First-principles data

Calculations on a Ga atom (bonded to 5 O; 3.91 Å from the defect) at an O vacancy holding two H (charge 0; as two H on metals; the missing O was bonded to 2 Ga and 1 Zn; nearest metals Ga at 1.7 Å, Zn at 2.0 Å, Ga at 2.0 Å, Ga at 3.1 Å and In at 3.4 Å) in amorphous oxide with a metal composition of In:Ga:Zn = 1:3:2 with DFT (r2SCAN) (remark: such values missed their lab check; a learned potential made the glass) yield a ⁷¹Ga QCC (C_Q) of 9.0 MHz and an EFG tensor asymmetry of 0.88.
With HSE06 on r²SCAN geometries, we obtain for a Ga atom (bonded to 4 O; 2.26 Å from the defect) at an O vacancy (charge 0; the missing O was bonded to 3 Ga; nearest metals Ga at 1.4 Å, Ga at 1.6 Å, Ga at 2.3 Å, Ga at 3.4 Å and Zn at 3.4 Å) in amorphous ternary oxide containing gallium and zinc in a mole ratio of 2 to 1 (remark: such values missed their lab check; a learned potential made the glass) a ⁷¹Ga QCC (C_Q) of 31.0 MHz.
Calculations on a Ga atom (bonded to 5 O; 3.63 Å from the defect) at interstitial H (charge -1; as H on metal; nearest metals Zn at 1.7 Å, Ga at 1.7 Å, Zn at 3.1 Å, Ga at 3.2 Å and Zn at 3.2 Å) in amorphous ternary oxide containing gallium and zinc in a mole ratio of 5 to 1 with HSE06 on r²SCAN geometries (remark: such values missed their lab check; a learned potential made the glass; usually not the lowest form at this charge; includes a lasting rearrangement of the glass) yield a ⁷¹Ga QCC (C_Q) of 13.0 MHz.
Calculations on a Ga atom (bonded to 4 O; 3.12 Å from the defect) at an O vacancy (charge +2; the missing O was bonded to 1 Ga and 2 Zn; nearest metals Zn at 2.5 Å, Zn at 2.5 Å, Ga at 2.9 Å, Ga at 3.1 Å and Ga at 3.4 Å) in amorphous Ga-Zn oxide (Ga:Zn = 1:2) with LAK on r²SCAN geometries (remark: such values missed their lab check; a learned potential made the glass; includes a lasting rearrangement of the glass) yield a ⁷¹Ga QCC (C_Q) of 24.5 MHz.
With DFT (r2SCAN), we obtain for a Ga atom (bonded to 5 O; 3.33 Å from the defect) at an O vacancy holding two H (charge +2; as one H on metal and a hydroxyl; the missing O was bonded to 3 Ga; nearest metals Ga at 1.8 Å, Ga at 1.8 Å, Ga at 2.6 Å, Ga at 3.1 Å and Ga at 3.5 Å) in amorphous Ga2O3 (a-Ga2O3) (remark: such values missed their lab check; a learned potential made the glass) a ⁷¹Ga QCC (C_Q) of -20.1 MHz and an EFG tensor asymmetry of 0.34.
Calculations on a Ga atom (bonded to 4 O; to 5 O without the defect; 2.34 Å from the defect) at an O vacancy (charge 0; the missing O was bonded to 1 In, 2 Ga and 1 Zn; nearest metals In at 1.2 Å, Ga at 1.7 Å, Ga at 2.3 Å, Zn at 2.6 Å and In at 3.6 Å) in amorphous InGaZnO4 quenched at 270 K/ps with DFT (r2SCAN) (remark: such values missed their lab check; a learned potential made the glass) yield a ⁷¹Ga QCC (C_Q) of 22.1 MHz and an EFG tensor asymmetry of 0.86.
Calculations on a Ga atom (bonded to 4 O; 2.81 Å from the defect) at interstitial H (charge -1; as H on metal; nearest metals In at 1.9 Å, In at 2.0 Å, Ga at 2.8 Å, In at 3.0 Å and In at 3.1 Å) in amorphous oxide with a metal composition of In:Ga:Zn = 4:1:1 with LAK on r²SCAN geometries (remark: such values missed their lab check; a learned potential made the glass; usually not the lowest form at this charge) yield a ⁷¹Ga QCC (C_Q) of 22.7 MHz.
Calculations on a Ga atom (bonded to 5 O at 1.86 to 2.13 Å) (the lower in coupling of 2 such) in amorphous In-Ga-Zn oxide (In:Ga:Zn = 2:2:1) (defect-free, quenched sample 5) with DFT (r2SCAN) (remark: such values missed their lab check; a learned potential made the glass) yield a ⁷¹Ga QCC (C_Q) of -10.4 MHz and an EFG tensor asymmetry of 0.15.
With HSE06 on r²SCAN geometries, we obtain for a Ga atom (bonded to 5 O; 3.44 Å from the defect) at an O vacancy holding one H (charge -1; as H on metal; the missing O was bonded to 3 Ga; nearest metals Ga at 1.8 Å, Ga at 1.9 Å, Ga at 2.3 Å, Zn at 3.1 Å and Zn at 3.2 Å) in amorphous ternary oxide containing gallium and zinc in a mole ratio of 1 to 1 (remark: such values missed their lab check; a learned potential made the glass; metals trap two of the electrons, and in HSE06 such forms are almost never as stable as charge +1) a ⁷¹Ga QCC (C_Q) of 15.5 MHz.
Calculations on a Ga atom (bonded to 4 O at 1.80 to 1.89 Å) (the lower in coupling of 2 such) in amorphous oxide with a metal composition of In:Ga:Zn = 4:2:3 (quenched sample no. 2, free of defects) with r²SCAN with semicore states (remark: such values missed their lab check; a learned potential made the glass) yield a ⁷¹Ga QCC (C_Q) of 16.9 MHz.
Calculations on a Ga atom (bonded to 4 O; 3.30 Å from the defect) at interstitial H (charge -1; as a hydroxyl; nearest metals Zn at 2.4 Å, In at 2.5 Å, In at 2.6 Å, In at 2.9 Å and In at 3.1 Å) in amorphous oxide with a metal composition of In:Ga:Zn = 5:1:3 with DFT (r2SCAN) (remark: such values missed their lab check; a learned potential made the glass; it may ionize in a larger cell; metals trap two of the electrons, and in HSE06 such forms are almost never as stable as charge +1; includes a lasting rearrangement of the glass; the sign means little, as η is near 1) yield a ⁷¹Ga QCC (C_Q) of 15.3 MHz and an EFG tensor asymmetry of 0.92.
With DFT (r2SCAN), we obtain for a Ga atom (bonded to 4 O; 3.76 Å from the defect) (the higher in coupling of 2 such) at interstitial H (charge -1; as H on metal; nearest metals In at 1.9 Å, In at 2.0 Å, In at 3.2 Å, In at 3.4 Å and In at 3.5 Å) in amorphous In-Ga oxide (In:Ga = 3:1) (remark: such values missed their lab check; a learned potential made the glass; usually not the lowest form at this charge) a ⁷¹Ga QCC (C_Q) of 15.3 MHz and an EFG tensor asymmetry of 0.40.
With HSE06 on r²SCAN geometries, we obtain for a Ga atom (bonded to 5 O; 3.70 Å from the defect) at an O vacancy holding one H (charge +1; as H on metal; the missing O was bonded to 1 In and 3 Zn; nearest metals Zn at 2.0 Å, Zn at 2.1 Å, Zn at 2.4 Å, In at 2.5 Å and In at 3.0 Å) in amorphous oxide with a metal composition of In:Ga:Zn = 3:1:1 (remark: such values missed their lab check; a learned potential made the glass) a ⁷¹Ga QCC (C_Q) of 15.5 MHz.
With DFT (r2SCAN), we obtain for a Ga atom (bonded to 4 O at 1.81 to 1.91 Å) in amorphous oxide with a metal composition of In:Ga:Zn = 2:3:1 (quenched sample no. 1, free of defects) (remark: such values missed their lab check; a learned potential made the glass; the sign means little, as η is near 1) a ⁷¹Ga QCC (C_Q) of 9.8 MHz and an EFG tensor asymmetry of 0.99.
Calculations on a Ga atom (bonded to 4 O at 1.82 to 1.90 Å) in amorphous oxide with a metal composition of In:Ga:Zn = 2:1:2 (quenched sample no. 3, free of defects) with r²SCAN with semicore states (remark: such values missed their lab check; a learned potential made the glass) yield a ⁷¹Ga QCC (C_Q) of -12.1 MHz.
Calculations on a Ga atom (with a share of the trapped electrons; neighbours O at 2.01, 2.03 and 2.05 Å; nearest metal Zn at 2.62 Å; 1.45 Å from the defect) at an O vacancy (charge 0; the missing O was bonded to 1 In, 1 Ga and 1 Zn; nearest metals Ga at 1.4 Å, Zn at 1.5 Å, In at 2.8 Å, Ga at 3.3 Å and Zn at 3.5 Å) in amorphous In-Ga-Zn oxide (In:Ga:Zn = 1:1:4) with DFT (r2SCAN) (remark: such values missed their lab check; a learned potential made the glass) yield a ⁷¹Ga QCC (C_Q) of -20.4 MHz and an EFG tensor asymmetry of 0.38.
Calculations on a Ga atom (bonded to 4 O; 3.69 Å from the defect) at interstitial H (charge -1; as H on metal; nearest metals Ga at 1.7 Å, Ga at 1.7 Å, Ga at 2.8 Å, Ga at 3.1 Å and Zn at 3.3 Å) in amorphous oxide with a metal composition of In:Ga:Zn = 2:1:1 with DFT (r2SCAN) (remark: such values missed their lab check; a learned potential made the glass; usually not the lowest form at this charge) yield a ⁷¹Ga QCC (C_Q) of -16.8 MHz and an EFG tensor asymmetry of 0.46.
With DFT (r2SCAN), we obtain for a Ga atom (bonded to 4 O at 1.82 to 1.85 Å) in amorphous oxide with a metal composition of In:Ga:Zn = 1:4:1 (quenched sample no. 1, free of defects) (remark: such values missed their lab check; a learned potential made the glass) a ⁷¹Ga QCC (C_Q) of 19.6 MHz and an EFG tensor asymmetry of 0.04.
With LAK on r²SCAN geometries, we obtain for a Ga atom (bonded to 4 O at 1.84 to 1.87 Å) in amorphous ternary oxide containing indium and gallium in a mole ratio of 1 to 5 (quenched sample no. 2, free of defects) (remark: such values missed their lab check; a learned potential made the glass) a ⁷¹Ga QCC (C_Q) of -5.9 MHz.
Calculations on a Ga atom (bonded to 4 O; 2.75 Å from the defect) at an O vacancy holding one H (charge +1; as H on metal; the missing O was bonded to 1 In and 3 Ga; nearest metals Ga at 1.8 Å, In at 2.0 Å, Ga at 2.5 Å, Ga at 2.7 Å and Ga at 3.0 Å) in amorphous ternary oxide containing indium and gallium in a mole ratio of 1 to 1 with DFT (r2SCAN) (remark: such values missed their lab check; a learned potential made the glass) yield a ⁷¹Ga QCC (C_Q) of -17.3 MHz and an EFG tensor asymmetry of 0.74.
Calculations on a Ga atom (bonded to 4 O; 2.60 Å from the defect) at interstitial H (charge -1; as H on metal; nearest metals Zn at 1.7 Å, In at 2.1 Å, Zn at 2.3 Å, Ga at 2.6 Å and In at 3.2 Å) in amorphous oxide with a metal composition of In:Ga:Zn = 1:1:2 with HSE06 on r²SCAN geometries (remark: such values missed their lab check; a learned potential made the glass; usually not the lowest form at this charge) yield a ⁷¹Ga QCC (C_Q) of -13.0 MHz.
With HSE06 on r²SCAN geometries, we obtain for a Ga atom (bonded to 5 O at 1.85 to 2.09 Å) (the lower in coupling of 2 such) in amorphous In-Ga-Zn oxide (In:Ga:Zn = 1:2:1) (defect-free, quenched sample 2) (remark: such values missed their lab check; a learned potential made the glass) a ⁷¹Ga QCC (C_Q) of -15.6 MHz.
With HSE06 on r²SCAN geometries, we obtain for a Ga atom (bonded to 4 O at 1.81 to 1.89 Å) in amorphous oxide with a metal composition of In:Ga:Zn = 3:2:1 (quenched sample no. 1, free of defects) (remark: such values missed their lab check; a learned potential made the glass) a ⁷¹Ga QCC (C_Q) of -14.9 MHz.
With LAK on r²SCAN geometries, we obtain for a Ga atom (bonded to 5 O; 3.62 Å from the defect) at interstitial H (charge +1; as a hydroxyl; nearest metals Ga at 2.5 Å, Ga at 2.5 Å, Ga at 2.7 Å, Ga at 3.3 Å and Ga at 3.5 Å) in amorphous ternary oxide containing indium and gallium in a mole ratio of 1 to 2 (remark: such values missed their lab check; a learned potential made the glass) a ⁷¹Ga QCC (C_Q) of -16.4 MHz.
With LAK on r²SCAN geometries, we obtain for a Ga atom (bonded to 4 O; 3.78 Å from the defect) at an O vacancy holding one H (charge -1; as H on metal; the missing O was bonded to 1 Ga and 2 Zn; nearest metals Ga at 1.5 Å, Zn at 1.7 Å, Zn at 1.8 Å, Zn at 2.7 Å and Ga at 3.3 Å) in amorphous oxide with a metal composition of In:Ga:Zn = 1:3:6 (remark: such values missed their lab check; a learned potential made the glass; metals trap two of the electrons, and in HSE06 such forms are almost never as stable as charge +1) a ⁷¹Ga QCC (C_Q) of -7.8 MHz.
With HSE06 on r²SCAN geometries, we obtain for a Ga atom (with a share of the trapped electrons; neighbours O at 1.85, 1.88 and 1.91 Å; nearest metal Zn at 2.72 Å; 1.71 Å from the defect) at an O vacancy (charge 0; the missing O was bonded to 1 In, 1 Ga and 2 Zn; nearest metals Ga at 1.7 Å, Zn at 1.8 Å, Zn at 1.9 Å, In at 2.6 Å and Ga at 3.3 Å) in amorphous oxide with a metal composition of In:Ga:Zn = 3:1:2 (remark: such values missed their lab check; a learned potential made the glass) a ⁷¹Ga QCC (C_Q) of 11.4 MHz and an EFG tensor asymmetry of 0.44.